DFT results

Compound  Symmetry  System  Theory  Remark  net spin moment [μ_B/atom]  experimental value
Fe3RuY2  P63/mmc  (10-10)-oriented surface, 8.7 Å thin film  PBEsol  -  0.94  -
FeIr2Pd  R3m  -  r²SCAN  -  0.70  -
LaMoO4  C2/c  (010)-oriented surface, 5.7 Å thin film  r²SCAN  -  0.17  -
CoRh2Ru  R-3m  (11-20)-oriented surface, 6.6 Å thin film  PBEsol  -  0.53  -
CrPt4  I4/m  -  HSE06  -  0.59  -
B2Ir2Tb  Fddd  (010)-oriented surface, 4.6 Å thin film  PBEsol  -  1.15  -
O2SnV  R-3m  (11-20)-oriented surface, 4.6 Å thin film  HSE03  -  0.47  -
N4NbTa2V  P-6m2  (11-20)-oriented surface, 5.8 Å thin film  r²SCAN  -  0.05  -
Ru2Si2Sm  I4/mmm  -  PBEsol  -  1.15  -
As2CuMg2O8  P-1  (001)-oriented surface, 6.2 Å thin film  HISS  -  0.08  -
HfO6V2  C2/m  -  HSE06  -  0.22  -
InTi3  Fm-3m  (110)-oriented surface, 6.9 Å thin film  AM05  doubtful: the cell's symmetry or starting geometry may have kept it from a lower structure  0.48  -
CrAl3  P63/mmc  (0001) surface, 6.8 Å film  PBEsol+SOC  -  0.44  -
TmCo2B2C  I4/mmm  -  r²SCAN  -  0.49  TmCo2B2C (phase not stated): saturation moment per atom = 0.75 μB (0.65 K, at 15 T)
NpO2F2  R-3m  sheet, 1 layer  HSE06  -  0.20  -
Mn2Pb3Sn  Fmm2  -  PBEsol  -  0.93  -
NiO4V  C2/m  (001)-oriented surface, 6.0 Å thin film  HSE06  -  0.17  -
BFe  Cmcm  -  HSE06  -  1.42  BFe (BFe type, Pnma): saturation moment per atom = 0.56 μB (bulk magnetic measurements)
CeGeTi  P4/nmm  -  LDA  -  0.00  -
Mn3Si  R-3m  -  LDA  -  1.21  -
CaCo2Sn2  I4/mmm  (100)-oriented surface, 6.3 Å thin film  PBEsol  -  0.20  -
PdNi4  -  (110) film, about 9 Å thick ({100} on the underlying cubic axes)  r²SCAN  -  0.67  -
B20 CrGe  -  (001)-oriented surface, 7.1 Å thin film  PBEsol  doubtful  0.00  -
CaMgO6Ru2  P312  -  PBEsol  not the ground state  0.11  -
FeMnNiPd  P3m1  (11-20)-oriented surface, 3.8 Å thin film  HSE06  -  2.09  -
ilmenite-type Cl3MnNa  -  (10-11)-oriented surface, 5.4 Å thin film  PBEsol  -  1.00  -
O8RuSr4Ti  Cmmm  -  HSE06  -  0.14  -
HfVO4  -  (001) film, about 10 Å thick ({110} on the underlying tetragonal axes), with Se for the outermost O  HSE06  doubtful: the k-mesh, or the interpolation on it, may be too coarse  0.23  -
NiCu5  P-3m1  (11-20) surface, 6.3 Å film  HSE12s  -  0.17  -
VCo2Ge  I4/mmm  -  HSE12s  -  0.77  -
O3RuY  Pnma  (001)-oriented surface, 5.1 Å thin film  r²SCAN  -  0.60  -
FeRu3Co2Ni2  Fmm2  -  HISS  -  1.75  -